GGA-PBEsol gives orthorhombic Sr3AsSb (space group Pmmn) a mean atomic volume of 34.5 Å³ per atom.
LDA predicts that a (0 0 1)-oriented cubic BaCuAs surface (space group P2_13) (6.6 Å film) has a valence band maximum below the vacuum level of 3.08 eV.
PET-OMat-S (machine-learned potential) predicts that a (0 1 0)-oriented orthorhombic Sc6NiZn5 surface (space group Cmmm) (6.9 Å film) has a surface formation energy of 1.23 J m-2.
HSE gives Hf8C3N2 (space group C2/m) a DOS near E_F (about ±0.4 eV) of 0.319 states/eV per atom.
r²SCAN gives monoclinic Mg3Al2Cd16Te21 (space group Cm) (close pair) (remark: doubtful: the cell, or its vacuum, may be too small for this result) a pair association energy (negative favors association) of -0.169 eV.
LAK predicts that a neutral vacancy on the Fe sublattice in orthorhombic FeAl2 (space group Fddd) (48-atom cell, Fe-rich) (remark: doubtful: it includes the strain energy of another functional's geometry) has an energy of formation of 1.66 eV.
rVV10 predicts that a 2D sheet of monoclinic W2S3Te (space group C2/m) (3 layers) has a cleaving energy of 0.49 J m-2.
MACE-MPA-0 (machine-learned potential) predicts that a neutral vacancy on the Nb sublattice (site 2 of 5) in tetragonal TiNb14Al (space group P4/mmm) (32-atom cell, from the pure elements) has an energy of formation of 2.20 eV.
MACE-MPA-0 (machine-learned potential) predicts that orthorhombic MnNi5AlGa (space group Fmm2) has a mean atomic volume of 11.9 Å³ per atom.
r2SCAN+SOC predicts that a (0 1 0)-oriented monoclinic NbMo5 surface (space group C2/m) (8.9 Å film) (remark: doubtful) has a DOS near E_F (about ±0.2 eV) of 0.704 states/eV per atom.
GGA-PBEsol gives Sr4PbS5 (space group I4/mmm) a Debye temperature (elastic) of 300.4 K.
GGA-PBEsol gives a (1 0 0)-oriented tetragonal In2AlAs2Sb surface (space group I-4m2) (8.6 Å film) a surface formation energy of 0.54 J m-2.